DFT results

Q: What does DFT (r2SCAN) give for GeO6Sr2Zr (space group #225)?
A: The volume per atom is 12.5 Å³ per atom.

Task: estimate the DFT-PBE result for HgK2Te4Ti (space group #121) ((001) biaxial strain, ε = -3%) (remark: without LO-TO splitting).
Answer: highest-frequency Γ mode without LO–TO splitting 251 1/cm

Q: What does DFT (LDA) give for ordered Cd0.5Zn0.5O (space group #115) ((001) biaxial strain, ε = -1.2%)?
A: The total energy per atom referenced to zero strain is 0.782 meV per atom and the ⟨σ∥⟩ (tension positive) is -0.783 GPa.

Q: What does DFT (LDA) give for BrMoTe4 (space group #2) (at 4 GPa) (remark: doubtful)?
A: The me* is 0.33 m0.

Task: estimate the SevenNet-l3i5+D3(BJ) (machine-learned potential) result for Hf3Ti3N4O6 (space group Cm).
Answer: ΔHf -2.59 eV per atom

Q: What does PET-OMat-S (machine-learned potential) give for AlGaInP3 (space group #156) ((0001) biaxial strain, ε = -3%)?
A: The volume per atom is 21.6 Å³ per atom.

Q: What does DFT-PBE give for FeMnNiPt (space group #47)?
A: The volume per atom is 13.1 Å³ per atom.

Task: estimate the DFT-PBEsol result for F3LiTa (space group #194) (-0.8% uniaxial strain parallel to [1-100]).
Answer: volume per atom 17.1 Å³ per atom

Q: What does DFT-PBE give for TiVO3 (space group R3c) (-1.6% biaxial strain in the (11-20) plane)?
A: The out-of-plane strain normal to (11-20) is 0.435 %.

Task: estimate the WC result for ordered Rb0.5Li0.5NbO3 (space group #146) (in the KLiNb2O6 lattice).
Answer: calculated lowest direct bandgap 3.991 eV

Q: What does DFT-PBE give for BaO6PbSnTi (space group #131) (-1.6% uniaxial strain parallel to [001]) (remark: doubtful)?
A: The directional harmonic mean hole mass ⟨1/mh*⟩⁻¹ is 1.685 m0.

Q: What does PBE+D3(BJ) give for ordered W0.75Mo0.25S2 (space group #187) ((0001) biaxial strain, ε = -1.5%)?
A: The volume per atom is 16.9 Å³ per atom.